Formula	Symmetry	System	Theory	Result
hexagonal Sc$_2$Mg$_2$O$_5$	P6$_3$/mmc, No. 194	uniaxially strained by -1.5% along [1$\bar{1}$00]	HSE06	calculated direct band gap 5.179 eV; energy difference ΔE with respect to the unstrained lattice 1.407 meV atom⁻¹; applied uniaxial stress (σ > 0 for tension) -2.303 GPa
SnTiO3	I4/m	-	HSEsol	calculated direct band gap 2.209 eV